{"compound": "Y on Hf's site near the interface of monoclinic HfO2(001) on amorphous SiO2", "system": "0.9 Å into the monoclinic HfO2 from interface 2, at a site bonded to 7 O", "method": "HSE06", "remark": "one site in one model; a metastable level; involves a charge at which the stack's own anions bond to each other; this method missed its lab check", "trap energy above the monoclinic HfO2 valence band, +1/0 transition [eV]": 1.54, "(+1/0) charge transition level below the CBM of monoclinic HfO2 [eV]": 4.14, "defect level (+1/0) above EV of a-SiO2 [eV]": 2.15, "energy from the +1/0 transition level up to the amorphous SiO2 CBM [eV]": 5.32}